DFT results

PBEsol ΔSCF on r2SCAN+rVV10 geometries gives a surface Cu atom (bonded to 9 Cu, and to Cl of the adsorbate; 0.1 Å above the adsorbate-free surface's top heavy atom; one of 6 alike) beside reacted InCl3 (split into ClIn (on Cu) and 2 × Cl (on Cu)) on adsorbate-free Cu(111) (surface coverage 1.14 nm⁻²) (remark: its lab check passed, but had no case like this; other products may be lower) a Cu 2p3/2 BE (vs. EF, one-point calibration to experiment) of 932.57 eV and a Cu 2p3/2 binding energy shift relative to the substrate peak of -0.24 eV.